Within r2SCAN meta-GGA, ScGa2AlO6 (scandium gallium aluminum oxide) [C2/c, no. 15] is found to have an rms displacement u_rms of Sc along [100] at T = 298 K of 0.081 Å, a u_rms(Sc) along b at 298 K of 0.059 Å, a u_rms,∥c(Sc, 298 K) of 0.058 Å, an rms displacement u_rms of Ga along [100] at T = 298 K of 0.063 Å, a u_rms(Ga) along b at 298 K of 0.066 Å and a u_rms,∥c(Ga, 298 K) of 0.060 Å.
Within r2SCAN meta-GGA, Ni2MnIn [Fm-3m] is found to have a frequency of the strongest Raman-active phonon of 163 1/cm.
Within HSE06 + spin-orbit coupling, electrons in alpha-cristobalite SiO2 [P41212] is found to have a thermopower S with 1e+18 carriers/cm³ at 900 K of -556 μV K⁻¹, a thermopower S with 1e+19 carriers/cm³ at 900 K of -359 μV K⁻¹ and a thermopower S with 1e+20 carriers/cm³ at 900 K of -173 μV K⁻¹.
MgTeO4 [P2/c, no. 13] was studied in r2SCAN meta-GGA (remark: without LO-TO splitting), where its highest-frequency Γ mode without LO–TO splitting equals 820 1/cm.
Within r2SCAN meta-GGA, In4AsP3 [P-43m, no. 215] is found to have a powder SHG coefficient of 81.1 pm/V, a d_max for E(2ω) ∥ E(ω) of 111 pm/V, a n of 3.202 and a nonlinear optical Miller delta δ_M of 0.102 pm/V.
Pb3Zr2TiO9 [Cm] was studied in r2SCAN meta-GGA (remark: signs depend on the cell's orientation), where its linear electro-optic coefficient r21 equals 3.51 pm/V, its linear electro-optic coefficient r62 equals -2.98 pm/V, its linear electro-optic coefficient r31 equals 0.81 pm/V and its linear electro-optic coefficient r13 equals -0.42 pm/V.
Within r2SCAN meta-GGA, Cu3TaTeS3 [R3m, no. 160] is found to have an electron Fröhlich parameter α_e of 0.139, an electron-polaron binding energy E_b of 5.9 meV, a polaron mass for electrons of 1.2 mₑ, a hole Fröhlich coupling constant of 0.102, a polaron binding energy E_p (holes) of 4.3 meV and a hole polaron effective mass of 0.73 mₑ.
GeRuSe [Pmn2_1, no. 31] was studied in r2SCAN + spin-orbit coupling (remark: The undoped crystal's own electrons and holes change the coefficient by 10 μV/K or more up to 10¹⁸ per cm³ at 600 K and up to 10²⁰ at 900 K, and the second set's often at heavier doping and lower temperature too. Those values, of which some even have their sign reversed, hang on the gap, and on giving electrons and holes the same relaxation time. r2SCAN usually makes a gap too narrow. HSE06 gives these bands a gap of 1.10 eV), where its Seebeck coefficient S_a of the undoped material at 600 K equals -235 μV K⁻¹, its Seebeck coefficient S_a of the undoped material at 900 K equals -196 μV K⁻¹, its undoped b-axis Seebeck coefficient at 600 K equals -241 μV K⁻¹, its undoped b-axis Seebeck coefficient at 900 K equals -208 μV K⁻¹, its intrinsic S_cc(600 K) equals 302 μV K⁻¹ and its intrinsic S_cc(900 K) equals 235 μV K⁻¹.